Calculated properties

orthorhombic K2CuAs [Cmcm, #63]; PBEsol; volume: 27.1 Å³/atom
tetragonal ordered CeSn0.5Si0.5O4 [I-4m2, #119], (110)-plane biaxial strain: -1%; PBE; strain normal to the (110) plane: 1.377 %
orthorhombic PbZrS3 [Pnma, #62], (010)-plane biaxial strain: -2.4%; PBE; hole mass (harmonic mean over directions): 0.857 m_e; energy relative to the unstrained cell: 5.335 meV/atom; mean in-plane stress, positive in tension: -1.421 GPa
K2MnSi2O6 [C2221]; PBE+U; largest spin moment on one atom: 4.570 μB
Cs2NaYF6 [Fm-3m]; GW (G0W0@PBE); calculated smallest direct gap: 10.93 eV
tetragonal TaGeSi [I4mm, #107], uniaxial strain ε = -1% along [110]; PBE; lattice constant a: 3.328 Å; lattice constant c: 8.405 Å; density: 10.05 g/cm³; mean distance to the nearest neighbour: 2.715 Å; shortest distance from Si to its first shell of neighbours: 2.705 Å; longest distance from Si to its first shell of neighbours: 2.847 Å
monoclinic TiPtSi2 [P21/m, #11], (001)-plane biaxial strain: +2.25%; WC; volume: 15.9 Å³/atom
trigonal InB5N6 [P3m1, #156]; r²SCAN+D3(BJ); density: 3.301 g/cm³; mean distance to the nearest neighbour: 1.615 Å; lattice constant a: 2.540 Å; lattice constant c: 22.77 Å; mean distance from the In site to its 3 nearest neighbours: 2.359 Å
tetragonal ordered PbS0.2Te0.8 [I4/mmm, #139], at a pressure of 4 GPa; CHGNet 0.3.0 (machine-learned potential); volume: 31.0 Å³/atom
tetragonal ScGaAlN3 [I4mm, #107]; SevenNet-0 (machine-learned potential); volume: 10.0 Å³/atom
Ta3NbC3Si [Immm]; PET-OMAD-S (machine-learned potential); formation energy: -0.26 eV/atom
rhombohedral ordered PbS0.5Se0.5 [R-3m, #166], at a pressure of 0.5 GPa; PET-OMat-S (machine-learned potential); volume: 28.2 Å³/atom